| Compound | Symmetry | Method | Result |
|---|---|---|---|
| intermetallic MnNiCuIn | F-43m | DFT (r2SCAN) | d(log moment)/d(log volume) 0.38; bulk modulus −V(∂P/∂V) 127 GPa |
| rubidium silver palladium fluoride Rb3Ag2PdF9 | P-3m1 | hybrid DFT (HSE06) | calculated spin-resolved band gap (one channel) 2.54 eV |
| FeC4O4·2H2O | R-3 | hybrid DFT (HSE06) | max. abs. magnetic moment per Fe atom (within atomic spheres) 3.50 μB |
| ThV2O6(SeO3) | Pbcm | r2SCAN shifted to the HSE06 gap | a-axis refractive index at 589 nm 2.18; refractive index n along [010] at λ = 589 nm 2.24; c-axis refractive index at 589 nm 2.13 |